Calculated properties

Pt2MnLa [R-3m] / r2SCAN meta-GGA / Mn quadrupolar coupling constant CQ (absolute value) 54.4 MHz / highest Mn NQR frequency 16.3 MHz
ScRuRhSb [F-43m], 99Ru Mössbauer spectrum / r2SCAN meta-GGA / Ru IS vs. Ru metal -0.68 mm/s / Ru quadrupole interaction eQV_zz 0.00 mm/s
Pd2BaGe2 [Cmcm] / r2SCAN meta-GGA / atomic volume 23.3 Å3/atom
Pt5PdFe6 [Immm] / r2SCAN meta-GGA / saturation magnetic polarisation Js 1.49 T / Fermi-level spin polarization -57 %
Ga2Pd3Sr3 [Cmcm] / r2SCAN meta-GGA / resistivity × MFP, worst axis 52.9 ×10⁻¹⁶ Ω m²
C11H11IN4O [P-1] / r2SCAN+rVV10 / electron DOS mass mde 7.2 mₑ / NC (300 K) 4.8e+20 cm⁻³ / CB1–CB2 separation 0.01 eV / density of states effective mass of holes 20 mₑ / effective density of states at the valence band edge at 300 K 2.2e+21 cm⁻³ / energy separation between the two highest valence bands 0.14 eV
Zn3PtSc4 [Pmmm] / r2SCAN meta-GGA / DOS at EF with SOC 0.57 per eV per atom / cohesive energy Ec including the spin-orbit interaction 3.85 eV atom⁻¹
PdCaF6 [R-3] / r2SCAN shifted to the HSE06 gap / static refractive index n(0) 1.64 / electronic part of the relative permittivity (εel) 2.70 / index of refraction n for 589 nm light 1.67 / long-wavelength birefringence 0.021 / birefringence at a wavelength of 589 nm 0.023 / reciprocal dispersive power 32
Ga6YLa [P-6m2] / r2SCAN meta-GGA / absorption cross section per unit volume of a small sphere in water from 400 to 700 nm 12 μm²/μm³ / absorption cross section per unit volume of a small sphere in water from 700 to 1350 nm 2.8 μm²/μm³
Zn3Au2Ca [P6/mmm] / r2SCAN meta-GGA / electric field gradient (EFG) Vzz at calcium nuclei 3.15 ×10²¹ V/m² / ηQ(Ca) 0.00 / Ca quadrupolar coupling constant CQ (absolute value) 3.11 MHz / highest Ca NQR frequency 0.667 MHz / electric field gradient (EFG) Vzz at zinc nuclei 6.34 ×10²¹ V/m² / ηQ(Zn) 0.55
BaAsF7 [P-1] / GW (G₀W₀@r2SCAN) / calculated E_gap 8.96 eV
ZrCr2Se4 [C2/m] / r2SCAN meta-GGA / bulk modulus B0 69 GPa
Al3Pt4Mn [R-3m] / r2SCAN meta-GGA / real part of the dielectric function at 633 nm -8.4 / imaginary part of the relative permittivity at 633 nm 9.5
Ga2CuMg2 [C2/m] / r2SCAN meta-GGA / imaginary part of the dielectric constant due to interband transitions at 0.5 eV 80 / imaginary part of the dielectric constant due to interband transitions at 0.75 eV 58 / imaginary part of the dielectric constant due to interband transitions at 1 eV 33 / imaginary part of the dielectric constant due to interband transitions at 1.25 eV 25 / imaginary part of the dielectric constant due to interband transitions at 1.5 eV 20 / imaginary part of the dielectric constant due to interband transitions at 2 eV 18
AlRu2La2 [Cmce] / r2SCAN meta-GGA / ⟨q_Bader⟩(La) 1.17 e / ⟨q_Bader⟩(Ru) -1.79 e / ⟨q_Bader⟩(Al) 1.24 e
C13H14AgF3N2O5S [P-1] / r2SCAN+rVV10 / E above hull 297 meV per atom / cohesion energy 4.69 eV atom⁻¹ / ρ 1.99 g/cm^3